Relaxed structures from a DFT study of Al(N(CH3)2)3 adsorbed on Al-terminated RuAl(100) precovered with 16.1 O per nm²

They can include metastable forms and reference structures, such as a clean host or a free molecule. Learned potentials proposed many of the starting structures, and made any amorphous part.

A slab (Al72O26Ru54), relaxed in rev-vdW-DF2 with the first 72 atoms held:
152
Lattice="12.6974 0 0 0 12.6974 0 0 0 25" pbc="T T F"
Al 0 0 6
Al 4.233 0 6
Al 8.465 0 6
Al 2.116 2.116 6
Al 6.349 2.116 6
Al 10.581 2.116 6
Al 0 4.233 6
Al 4.233 4.233 6
Al 8.465 4.233 6
Al 2.116 6.349 6
Al 6.349 6.349 6
Al 10.581 6.349 6
Al 0 8.465 6
Al 4.233 8.465 6
Al 8.465 8.465 6
Al 2.116 10.581 6
Al 6.349 10.581 6
Al 10.581 10.581 6
Ru 2.116 0 7.496
Ru 6.349 0 7.496
Ru 10.581 0 7.496
Ru 0 2.116 7.496
Ru 4.233 2.116 7.496
Ru 8.465 2.116 7.496
Ru 2.116 4.233 7.496
Ru 6.349 4.233 7.496
Ru 10.581 4.233 7.496
Ru 0 6.349 7.496
Ru 4.233 6.349 7.496
Ru 8.465 6.349 7.496
Ru 2.116 8.465 7.496
Ru 6.349 8.465 7.496
Ru 10.581 8.465 7.496
Ru 0 10.581 7.496
Ru 4.233 10.581 7.496
Ru 8.465 10.581 7.496
Al 0 0 8.993
Al 4.233 0 8.993
Al 8.465 0 8.993
Al 2.116 2.116 8.993
Al 6.349 2.116 8.993
Al 10.581 2.116 8.993
Al 0 4.233 8.993
Al 4.233 4.233 8.993
Al 8.465 4.233 8.993
Al 2.116 6.349 8.993
Al 6.349 6.349 8.993
Al 10.581 6.349 8.993
Al 0 8.465 8.993
Al 4.233 8.465 8.993
Al 8.465 8.465 8.993
Al 2.116 10.581 8.993
Al 6.349 10.581 8.993
Al 10.581 10.581 8.993
Ru 2.116 0 10.489
Ru 6.349 0 10.489
Ru 10.581 0 10.489
Ru 0 2.116 10.489
Ru 4.233 2.116 10.489
Ru 8.465 2.116 10.489
Ru 2.116 4.233 10.489
Ru 6.349 4.233 10.489
Ru 10.581 4.233 10.489
Ru 0 6.349 10.489
Ru 4.233 6.349 10.489
Ru 8.465 6.349 10.489
Ru 2.116 8.465 10.489
Ru 6.349 8.465 10.489
Ru 10.581 8.465 10.489
Ru 0 10.581 10.489
Ru 4.233 10.581 10.489
Ru 8.465 10.581 10.489
Al 4.201 0.05 11.898
Al 10.623 2.063 11.889
Al 4.304 4.277 11.896
Al 8.393 4.251 11.94
Al 2.167 6.349 11.9
Al 10.603 6.324 11.903
Al 6.254 10.518 11.883
Al 6.476 2.08 11.982
Al 2.145 2.155 11.997
Al 0.044 4.252 11.963
Al 6.419 6.33 12.013
Al 8.429 8.433 11.951
Al 4.23 8.502 11.953
Al 12.665 8.51 11.957
Al 2.05 10.625 11.977
Al 10.521 10.616 12.048
Al 8.465 12.691 12.019
Al 12.686 12.651 12.06
Ru 4.407 2.247 13.342
Ru 6.182 12.515 13.342
Ru 2.192 0.073 13.415
Ru 12.687 2.174 13.382
Ru 10.497 4.147 13.41
Ru 2.272 4.325 13.372
Ru 8.605 6.315 13.412
Ru 0.108 6.415 13.401
Ru 4.262 6.382 13.386
Ru 10.534 8.34 13.393
Ru 2.1 8.438 13.403
Ru 8.226 10.529 13.409
Ru 10.563 0.08 13.521
Ru 8.723 2.208 13.539
Ru 6.356 4.162 13.498
Ru 6.316 8.482 13.502
Ru 4.14 10.68 13.503
Ru 12.604 10.508 13.555
O 11.624 5.3 14.893
O 1.394 7.216 14.938
O 5.059 7.49 14.947
O 2.96 9.601 14.917
Al 10.099 10.144 14.947
Al 0.342 4.205 14.97
Al 6.611 1.63 15.074
O 7.297 9.551 15.091
O 3.216 12.079 15.203
Al 1.784 11.054 15.341
Al 4.112 0.853 15.496
O 8.283 1.347 15.499
Al 1.248 1.375 15.542
Al 10.771 2.399 15.48
Al 8.636 4.428 15.465
O 6.867 4.613 15.507
Al 0.128 8.374 15.5
O 9.739 8.474 15.547
O 5.766 0.009 15.553
O 5.096 2.445 15.623
O 9.053 6.165 15.611
Al 10.719 6.797 15.578
Al 8.019 7.875 15.645
Al 3.585 3.575 15.662
O 1.929 4.623 15.737
O 10.752 0.66 15.848
O 12.603 2.624 15.776
O 0.326 10.111 15.828
Al 11.904 11.87 15.837
Al 2.764 6.263 15.861
Al 5.837 6.033 15.957
Al 4.182 8.749 16.057
Al 6.455 10.982 16.076
Al 9.11 12.476 16.066
O 2.786 1.973 16.219
O 4.275 5.166 16.22
O 0.802 12.506 16.271
O 9.819 3.542 16.368
O 10.421 11.064 16.403
O 11.949 7.416 16.614
O 5.078 10.097 16.611
O 6.866 7.184 16.745
O 3.167 7.611 16.869
O 7.838 11.645 16.86

A slab (Al72O26Ru54), relaxed in rev-vdW-DF2 with the first 72 atoms held:
152
Lattice="12.6974 0 0 0 12.6974 0 0 0 25" pbc="T T F"
Al 0 0 6
Al 4.233 0 6
Al 8.465 0 6
Al 2.116 2.116 6
Al 6.349 2.116 6
Al 10.581 2.116 6
Al 0 4.233 6
Al 4.233 4.233 6
Al 8.465 4.233 6
Al 2.116 6.349 6
Al 6.349 6.349 6
Al 10.581 6.349 6
Al 0 8.465 6
Al 4.233 8.465 6
Al 8.465 8.465 6
Al 2.116 10.581 6
Al 6.349 10.581 6
Al 10.581 10.581 6
Ru 2.116 0 7.496
Ru 6.349 0 7.496
Ru 10.581 0 7.496
Ru 0 2.116 7.496
Ru 4.233 2.116 7.496
Ru 8.465 2.116 7.496
Ru 2.116 4.233 7.496
Ru 6.349 4.233 7.496
Ru 10.581 4.233 7.496
Ru 0 6.349 7.496
Ru 4.233 6.349 7.496
Ru 8.465 6.349 7.496
Ru 2.116 8.465 7.496
Ru 6.349 8.465 7.496
Ru 10.581 8.465 7.496
Ru 0 10.581 7.496
Ru 4.233 10.581 7.496
Ru 8.465 10.581 7.496
Al 0 0 8.993
Al 4.233 0 8.993
Al 8.465 0 8.993
Al 2.116 2.116 8.993
Al 6.349 2.116 8.993
Al 10.581 2.116 8.993
Al 0 4.233 8.993
Al 4.233 4.233 8.993
Al 8.465 4.233 8.993
Al 2.116 6.349 8.993
Al 6.349 6.349 8.993
Al 10.581 6.349 8.993
Al 0 8.465 8.993
Al 4.233 8.465 8.993
Al 8.465 8.465 8.993
Al 2.116 10.581 8.993
Al 6.349 10.581 8.993
Al 10.581 10.581 8.993
Ru 2.116 0 10.489
Ru 6.349 0 10.489
Ru 10.581 0 10.489
Ru 0 2.116 10.489
Ru 4.233 2.116 10.489
Ru 8.465 2.116 10.489
Ru 2.116 4.233 10.489
Ru 6.349 4.233 10.489
Ru 10.581 4.233 10.489
Ru 0 6.349 10.489
Ru 4.233 6.349 10.489
Ru 8.465 6.349 10.489
Ru 2.116 8.465 10.489
Ru 6.349 8.465 10.489
Ru 10.581 8.465 10.489
Ru 0 10.581 10.489
Ru 4.233 10.581 10.489
Ru 8.465 10.581 10.489
Al 4.197 0.001 11.945
Al 4.32 4.275 11.851
Al 2.145 6.391 11.896
Al 10.62 6.352 11.906
Al 8.448 8.466 11.904
Al 12.657 8.454 11.944
Al 10.557 10.495 11.916
Al 6.299 10.557 11.945
Al 8.365 0.056 11.976
Al 2.073 2.109 12.026
Al 6.448 2.124 12.002
Al 10.595 2.062 11.991
Al 0.059 4.183 11.987
Al 8.434 4.236 11.996
Al 6.415 6.346 11.984
Al 4.204 8.519 11.995
Al 2.098 10.615 11.952
Al 12.696 12.684 12.037
Ru 4.303 2.277 13.328
Ru 2.343 4.371 13.333
Ru 2.193 0.015 13.425
Ru 10.606 4.218 13.411
Ru 0.096 6.368 13.435
Ru 4.232 6.351 13.418
Ru 8.619 6.423 13.376
Ru 10.508 8.387 13.433
Ru 12.615 10.498 13.384
Ru 8.413 10.588 13.388
Ru 10.399 12.482 13.365
Ru 6.194 12.621 13.363
Ru 6.312 4.253 13.466
Ru 2.012 8.471 13.468
Ru 6.368 8.475 13.457
Ru 12.631 2.052 13.567
Ru 8.587 2.184 13.561
Ru 4.151 10.596 13.581
O 11.803 5.16 14.926
O 5.089 7.563 14.899
Al 6.486 1.829 15.021
Al 0.553 4.107 14.969
O 1.206 7.29 15.023
O 7.455 9.58 14.98
O 2.644 9.807 14.954
Al 10.713 10.225 15.075
Al 8.576 4.557 15.23
Al 1.35 11.125 15.395
O 5.666 0.196 15.523
Al 11.568 0.273 15.537
Al 3.997 0.939 15.505
O 6.846 4.784 15.482
O 9.128 6.353 15.496
O 4.978 2.607 15.561
Al 12.354 8.083 15.597
O 2.669 12.438 15.574
Al 1.357 1.25 15.728
O 8.087 1.84 15.736
Al 10.72 2.822 15.669
Al 8.29 8.049 15.698
O 9.954 8.783 15.709
O 12.556 9.907 15.673
Al 6.555 11.155 15.674
O 10.225 11.781 15.681
O 12.638 2.625 15.847
Al 3.56 3.734 15.805
Al 4.045 8.873 15.778
O 5.007 10.32 15.781
O 1.952 4.734 15.898
Al 2.723 6.397 15.862
Al 5.89 6.23 15.98
Al 8.927 0.314 16.231
O 4.303 5.348 16.246
Al 10.707 5.86 16.195
O 2.762 2.141 16.348
O 0.373 12.518 16.306
O 10.462 1.309 16.543
O 9.938 4.214 16.507
O 7.003 7.373 16.686
O 7.772 11.837 16.718
O 11.767 7.029 16.85
O 3.183 7.789 16.797

A slab (Al72O26Ru54), relaxed in rev-vdW-DF2 with the first 72 atoms held:
152
Lattice="12.6974 0 0 0 12.6974 0 0 0 25" pbc="T T F"
Al 0 0 6
Al 4.233 0 6
Al 8.465 0 6
Al 2.116 2.116 6
Al 6.349 2.116 6
Al 10.581 2.116 6
Al 0 4.233 6
Al 4.233 4.233 6
Al 8.465 4.233 6
Al 2.116 6.349 6
Al 6.349 6.349 6
Al 10.581 6.349 6
Al 0 8.465 6
Al 4.233 8.465 6
Al 8.465 8.465 6
Al 2.116 10.581 6
Al 6.349 10.581 6
Al 10.581 10.581 6
Ru 2.116 0 7.496
Ru 6.349 0 7.496
Ru 10.581 0 7.496
Ru 0 2.116 7.496
Ru 4.233 2.116 7.496
Ru 8.465 2.116 7.496
Ru 2.116 4.233 7.496
Ru 6.349 4.233 7.496
Ru 10.581 4.233 7.496
Ru 0 6.349 7.496
Ru 4.233 6.349 7.496
Ru 8.465 6.349 7.496
Ru 2.116 8.465 7.496
Ru 6.349 8.465 7.496
Ru 10.581 8.465 7.496
Ru 0 10.581 7.496
Ru 4.233 10.581 7.496
Ru 8.465 10.581 7.496
Al 0 0 8.993
Al 4.233 0 8.993
Al 8.465 0 8.993
Al 2.116 2.116 8.993
Al 6.349 2.116 8.993
Al 10.581 2.116 8.993
Al 0 4.233 8.993
Al 4.233 4.233 8.993
Al 8.465 4.233 8.993
Al 2.116 6.349 8.993
Al 6.349 6.349 8.993
Al 10.581 6.349 8.993
Al 0 8.465 8.993
Al 4.233 8.465 8.993
Al 8.465 8.465 8.993
Al 2.116 10.581 8.993
Al 6.349 10.581 8.993
Al 10.581 10.581 8.993
Ru 2.116 0 10.489
Ru 6.349 0 10.489
Ru 10.581 0 10.489
Ru 0 2.116 10.489
Ru 4.233 2.116 10.489
Ru 8.465 2.116 10.489
Ru 2.116 4.233 10.489
Ru 6.349 4.233 10.489
Ru 10.581 4.233 10.489
Ru 0 6.349 10.489
Ru 4.233 6.349 10.489
Ru 8.465 6.349 10.489
Ru 2.116 8.465 10.489
Ru 6.349 8.465 10.489
Ru 10.581 8.465 10.489
Ru 0 10.581 10.489
Ru 4.233 10.581 10.489
Ru 8.465 10.581 10.489
Al 4.177 0.046 11.903
Al 10.615 2.135 11.911
Al 4.329 4.277 11.885
Al 10.622 6.346 11.899
Al 2.153 6.394 11.921
Al 8.442 8.459 11.916
Al 6.284 10.51 11.86
Al 2.119 2.125 12.017
Al 6.467 2.084 12.006
Al 0.078 4.197 11.978
Al 8.443 4.204 12.01
Al 6.42 6.347 12.017
Al 4.209 8.491 11.988
Al 12.661 8.501 11.959
Al 2.037 10.602 11.984
Al 10.521 10.584 11.999
Al 0.007 12.641 12.04
Al 8.386 12.693 11.96
Ru 4.368 2.238 13.344
Ru 2.333 4.363 13.341
Ru 2.189 0.019 13.436
Ru 10.631 4.211 13.388
Ru 0.076 6.381 13.431
Ru 4.248 6.386 13.45
Ru 8.635 6.397 13.382
Ru 10.52 8.398 13.379
Ru 8.266 10.561 13.376
Ru 4.166 10.659 13.441
Ru 6.145 12.475 13.35
Ru 10.467 0.084 13.46
Ru 12.674 2.05 13.455
Ru 6.355 4.192 13.485
Ru 2.027 8.458 13.479
Ru 6.369 8.526 13.519
Ru 12.553 10.504 13.528
Ru 8.679 2.051 13.591
Al 0.527 4.029 14.943
O 11.846 5.148 14.91
O 5.099 7.609 14.937
O 2.875 9.767 14.925
Al 10.212 10.407 14.886
O 1.091 7.317 15.003
Al 6.551 1.658 15.059
O 7.472 9.623 15.128
Al 8.632 4.493 15.209
Al 1.507 11.02 15.438
O 5.678 0.023 15.528
Al 4.037 0.881 15.522
O 6.899 4.727 15.468
O 9.199 6.278 15.498
O 2.746 12.369 15.538
O 5.058 2.492 15.598
Al 10.735 2.594 15.599
O 10.105 8.731 15.572
Al 1.343 1.208 15.708
Al 3.616 3.676 15.707
Al 8.362 7.99 15.662
Al 12.194 8.185 15.679
O 0.111 9.872 15.68
O 8.158 1.618 15.754
O 12.648 2.533 15.796
O 1.981 4.684 15.764
Al 2.668 6.392 15.757
Al 11.541 12.534 15.844
Al 5.934 6.198 15.916
Al 4.112 8.853 15.979
O 4.33 5.317 16.093
Al 6.492 11.024 16.092
Al 10.758 5.752 16.213
O 2.779 2.103 16.279
O 10.216 11.447 16.304
O 10.004 4.065 16.424
O 0.494 12.455 16.368
Al 8.961 0.138 16.481
O 5.091 10.139 16.532
O 10.526 1.143 16.601
O 7.079 7.293 16.641
O 3.119 7.7 16.792
O 11.73 6.991 16.873
O 7.684 11.841 17.035

A slab (Al73C6H18N3O26Ru54), relaxed in rev-vdW-DF2 with the first 72 atoms held:
180
Lattice="12.6974 0 0 0 12.6974 0 0 0 30" pbc="T T F"
Al 0 0 6
Al 4.233 0 6
Al 8.465 0 6
Al 2.116 2.116 6
Al 6.349 2.116 6
Al 10.581 2.116 6
Al 0 4.233 6
Al 4.233 4.233 6
Al 8.465 4.233 6
Al 2.116 6.349 6
Al 6.349 6.349 6
Al 10.581 6.349 6
Al 0 8.465 6
Al 4.233 8.465 6
Al 8.465 8.465 6
Al 2.116 10.581 6
Al 6.349 10.581 6
Al 10.581 10.581 6
Ru 2.116 0 7.496
Ru 6.349 0 7.496
Ru 10.581 0 7.496
Ru 0 2.116 7.496
Ru 4.233 2.116 7.496
Ru 8.465 2.116 7.496
Ru 2.116 4.233 7.496
Ru 6.349 4.233 7.496
Ru 10.581 4.233 7.496
Ru 0 6.349 7.496
Ru 4.233 6.349 7.496
Ru 8.465 6.349 7.496
Ru 2.116 8.465 7.496
Ru 6.349 8.465 7.496
Ru 10.581 8.465 7.496
Ru 0 10.581 7.496
Ru 4.233 10.581 7.496
Ru 8.465 10.581 7.496
Al 0 0 8.993
Al 4.233 0 8.993
Al 8.465 0 8.993
Al 2.116 2.116 8.993
Al 6.349 2.116 8.993
Al 10.581 2.116 8.993
Al 0 4.233 8.993
Al 4.233 4.233 8.993
Al 8.465 4.233 8.993
Al 2.116 6.349 8.993
Al 6.349 6.349 8.993
Al 10.581 6.349 8.993
Al 0 8.465 8.993
Al 4.233 8.465 8.993
Al 8.465 8.465 8.993
Al 2.116 10.581 8.993
Al 6.349 10.581 8.993
Al 10.581 10.581 8.993
Ru 2.116 0 10.489
Ru 6.349 0 10.489
Ru 10.581 0 10.489
Ru 0 2.116 10.489
Ru 4.233 2.116 10.489
Ru 8.465 2.116 10.489
Ru 2.116 4.233 10.489
Ru 6.349 4.233 10.489
Ru 10.581 4.233 10.489
Ru 0 6.349 10.489
Ru 4.233 6.349 10.489
Ru 8.465 6.349 10.489
Ru 2.116 8.465 10.489
Ru 6.349 8.465 10.489
Ru 10.581 8.465 10.489
Ru 0 10.581 10.489
Ru 4.233 10.581 10.489
Ru 8.465 10.581 10.489
Al 8.536 8.558 11.843
Al 2.144 2.119 11.944
Al 6.349 2.114 11.922
Al 0.051 4.203 11.924
Al 6.309 6.285 11.89
Al 10.555 6.362 11.94
Al 4.191 8.511 11.89
Al 10.634 2.086 11.968
Al 4.22 4.32 12
Al 8.488 4.306 11.97
Al 2.161 6.322 12.002
Al 12.655 8.477 12.015
Al 6.309 10.549 11.977
Al 10.549 10.51 12.034
Al 2.063 10.611 11.954
Al 8.479 12.648 11.954
Al 4.203 12.675 11.997
Al 12.673 12.687 11.966
Ru 8.462 2.095 13.339
Ru 4.274 2.215 13.345
Ru 2.062 0.028 13.393
Ru 6.384 0.016 13.379
Ru 0.098 2.117 13.416
Ru 6.418 4.206 13.38
Ru 10.633 4.247 13.386
Ru 0.01 6.293 13.424
Ru 6.527 8.255 13.422
Ru 10.547 12.634 13.406
Ru 2.105 4.207 13.459
Ru 4.278 6.556 13.487
Ru 8.301 6.623 13.471
Ru 10.433 8.324 13.521
Ru 2.104 8.537 13.539
Ru 8.334 10.545 13.479
Ru 12.638 10.568 13.46
Ru 4.057 10.472 13.559
O 4.967 8.226 14.593
Al 4.088 0.37 14.928
O 11.68 5.182 14.885
Al 10.81 1.862 14.974
O 9.557 3.117 15.031
O 1.124 7.285 14.993
O 2.731 9.89 14.97
Al 8.449 4.525 15.075
Al 12.425 8.456 15.122
O 5.193 11.695 15.121
Al 6.396 2.158 15.161
Al 8.488 12.641 15.186
Al 5.5 5.218 15.539
O 1.679 4.604 15.597
Al 2.673 6.16 15.594
O 2.505 12.614 15.607
O 10.273 0.272 15.7
O 4.59 2 15.653
O 6.8 3.9 15.69
O 0.163 10.113 15.652
O 12.35 2.42 15.77
O 7.891 10.955 15.802
Al 3.155 3.26 15.913
O 11.002 7.759 15.907
O 7.314 0.942 16.045
Al 1.081 1.157 15.998
Al 1.714 11.024 16.046
Al 11.527 11.533 15.968
Al 0.021 4.184 16.095
Al 7.882 7.014 16.075
Al 9.208 9.618 16.077
O 4.038 4.712 16.319
Al 10.831 6.045 16.337
Al 4.875 7.908 16.342
O 9.065 5.639 16.4
Al 6.188 10.973 16.396
O 6.163 6.616 16.469
O 0.263 12.392 16.556
O 3.314 7.314 16.742
O 2.08 2.283 16.844
O 10.446 10.519 16.812
O 8.253 8.457 16.889
O 5.274 9.505 16.991
O 11.904 5.089 17.335
H 4.485 0.746 17.767
H 1.908 8.611 17.785
N 2.441 10.69 17.868
H 6.19 1.093 18.147
N 5.693 11.719 18.141
H 0.57 9.719 18.294
Al 4.34 10.291 18.325
H 2.535 0.079 18.41
C 5.339 0.438 18.385
C 1.649 9.505 18.372
H 7.73 12.028 18.718
C 2.116 11.834 18.788
H 7.173 10.329 18.862
H 1.028 11.958 18.874
C 6.881 11.382 18.997
H 4.216 7.52 19.142
H 5.064 0.581 19.444
H 1.889 9.312 19.428
H 2.513 11.634 19.799
N 4.425 9.482 19.926
C 4.359 8.041 20.102
H 6.654 11.542 20.061
H 5.281 7.644 20.572
H 3.507 7.746 20.751
H 4.566 11.266 21.058
C 4.515 10.174 21.195
H 5.415 9.871 21.769
H 3.638 9.967 21.846

A slab (Al73C6H18N3O26Ru54), relaxed in rev-vdW-DF2 with the first 72 atoms held:
180
Lattice="12.6974 0 0 0 12.6974 0 0 0 30" pbc="T T F"
Al 0 0 6
Al 4.233 0 6
Al 8.465 0 6
Al 2.116 2.116 6
Al 6.349 2.116 6
Al 10.581 2.116 6
Al 0 4.233 6
Al 4.233 4.233 6
Al 8.465 4.233 6
Al 2.116 6.349 6
Al 6.349 6.349 6
Al 10.581 6.349 6
Al 0 8.465 6
Al 4.233 8.465 6
Al 8.465 8.465 6
Al 2.116 10.581 6
Al 6.349 10.581 6
Al 10.581 10.581 6
Ru 2.116 0 7.496
Ru 6.349 0 7.496
Ru 10.581 0 7.496
Ru 0 2.116 7.496
Ru 4.233 2.116 7.496
Ru 8.465 2.116 7.496
Ru 2.116 4.233 7.496
Ru 6.349 4.233 7.496
Ru 10.581 4.233 7.496
Ru 0 6.349 7.496
Ru 4.233 6.349 7.496
Ru 8.465 6.349 7.496
Ru 2.116 8.465 7.496
Ru 6.349 8.465 7.496
Ru 10.581 8.465 7.496
Ru 0 10.581 7.496
Ru 4.233 10.581 7.496
Ru 8.465 10.581 7.496
Al 0 0 8.993
Al 4.233 0 8.993
Al 8.465 0 8.993
Al 2.116 2.116 8.993
Al 6.349 2.116 8.993
Al 10.581 2.116 8.993
Al 0 4.233 8.993
Al 4.233 4.233 8.993
Al 8.465 4.233 8.993
Al 2.116 6.349 8.993
Al 6.349 6.349 8.993
Al 10.581 6.349 8.993
Al 0 8.465 8.993
Al 4.233 8.465 8.993
Al 8.465 8.465 8.993
Al 2.116 10.581 8.993
Al 6.349 10.581 8.993
Al 10.581 10.581 8.993
Ru 2.116 0 10.489
Ru 6.349 0 10.489
Ru 10.581 0 10.489
Ru 0 2.116 10.489
Ru 4.233 2.116 10.489
Ru 8.465 2.116 10.489
Ru 2.116 4.233 10.489
Ru 6.349 4.233 10.489
Ru 10.581 4.233 10.489
Ru 0 6.349 10.489
Ru 4.233 6.349 10.489
Ru 8.465 6.349 10.489
Ru 2.116 8.465 10.489
Ru 6.349 8.465 10.489
Ru 10.581 8.465 10.489
Ru 0 10.581 10.489
Ru 4.233 10.581 10.489
Ru 8.465 10.581 10.489
Al 10.623 2.058 11.906
Al 4.253 4.267 11.92
Al 8.437 4.267 11.863
Al 2.179 6.319 11.934
Al 10.584 6.402 11.949
Al 8.478 8.4 11.919
Al 6.284 10.571 11.887
Al 8.462 0.007 11.974
Al 2.079 2.111 11.958
Al 6.349 2.106 11.972
Al 0.043 4.212 11.972
Al 6.394 6.453 11.992
Al 4.302 8.471 12.013
Al 12.624 8.494 11.988
Al 2.085 10.626 11.966
Al 10.611 10.569 12.039
Al 12.671 12.611 11.998
Al 4.182 12.695 11.972
Ru 4.205 2.178 13.336
Ru 10.499 4.154 13.347
Ru 2.06 0.016 13.426
Ru 10.548 0.009 13.428
Ru 12.671 2.066 13.387
Ru 8.582 2.271 13.396
Ru 2.192 4.22 13.421
Ru 6.41 4.315 13.357
Ru 8.545 6.245 13.423
Ru 4.315 6.328 13.38
Ru 0.042 6.356 13.374
Ru 2.126 8.471 13.407
Ru 8.336 10.536 13.364
Ru 6.278 12.609 13.435
Ru 10.389 8.463 13.531
Ru 6.565 8.641 13.537
Ru 4.223 10.576 13.534
Ru 0.024 10.465 13.56
O 1.35 7.097 14.775
O 11.579 5.226 14.891
Al 4.143 0.311 14.971
O 7.408 1.183 14.983
Al 6.134 2.429 14.952
Al 0.153 3.975 14.974
O 2.943 9.737 15.029
Al 8.584 12.531 15.086
Al 10.606 2.053 15.245
O 5.256 11.611 15.237
Al 8.459 4.199 15.342
O 4.259 6.911 15.392
Al 10.694 6.707 15.631
O 2.543 12.53 15.587
O 10.302 0.304 15.66
O 12.356 2.342 15.707
O 6.651 3.999 15.746
O 1.704 4.533 15.673
O 9.038 5.853 15.678
Al 7.834 7.351 15.709
O 9.549 8.177 15.659
O 7.244 9.115 15.742
O 4.551 1.981 15.752
Al 2.664 6.052 15.846
O 0.44 9.793 15.756
Al 11.508 11.516 15.805
Al 1.069 1.1 15.948
Al 9.047 9.901 15.887
Al 5.513 5.5 15.958
Al 3.726 8.481 16.039
O 9.471 3.028 16.129
Al 3.146 3.242 16.072
Al 1.712 11.011 16.11
Al 0.631 8.059 16.168
O 7.913 11.376 16.246
Al 6.247 10.56 16.371
O 0.279 12.276 16.47
O 3.981 4.758 16.551
O 6.631 6.576 16.679
O 11.966 7.186 16.71
O 10.458 10.493 16.675
O 2.09 2.149 16.86
O 2.327 7.631 16.883
O 4.86 9.383 16.986
H 5.099 0.582 17.658
H 6.862 0.537 17.928
N 2.452 10.874 17.989
H 2.967 0.28 18.052
N 5.876 11.368 18.206
C 5.892 0.144 18.277
Al 4.298 10.256 18.432
H 1.592 8.977 18.547
H 0.455 10.374 18.604
C 2.419 12.231 18.636
H 1.382 12.585 18.735
C 1.49 10.041 18.793
H 7.93 11.259 18.776
H 6.992 9.755 19.072
C 6.958 10.855 19.101
H 4.032 7.478 19.151
H 5.74 0.49 19.315
H 2.843 12.173 19.657
H 1.702 10.148 19.867
N 4.294 9.394 20.007
C 4.037 7.971 20.135
H 6.782 11.154 20.147
H 3.06 7.758 20.619
H 4.818 7.476 20.747
H 4.588 11.127 21.183
C 4.368 10.052 21.294
H 5.165 9.617 21.932
H 3.42 9.97 21.87
